Compound	Space group	System	Method	Remark	Quadrupole coupling eQVzz/h of ⁶⁹Ga [MHz]	Net spin on the atom (in its Voronoi cell) [electrons]
GaN	-	nearest-neighbor V(N)–Fe(Ga) pair, charge +2, spin 2, about Cs symmetry, nucleus: Ga with 3 N at 1.87 to 1.88 Å, 3.66 Å from the atom with the most spin	r2SCAN on HSE06 geometries	-	99.9	-0.047
InGaZnO4	#10	nearest-neighbor V(O)–Li(Zn) pair, Ga and Zn ordered in rows, charge 0, spin 1/2, on the O site with 3 In and 1 Zn at a mean 2.12 Å, about Cs symmetry, nucleus: Ga with 5 O at 1.86 to 2.14 Å, 3.61 Å from the atom with the most spin, mean of 2 alike	DD-PBE0 on HSE06 geometries	this charge is never the stable one	14.6	0.005
beta-Ga2O3	#12	V(Ga) center, charge +1, spin 1, on the Ga site with 4 O at a mean 1.84 Å, about C1 symmetry, nucleus: Ga with 6 O at 1.90 to 2.12 Å, 1.97 Å from the atom with the most spin	DD-PBE0 on HSE06 geometries	a lower, rearranged state exists; the state is in doubt	18.5	-0.007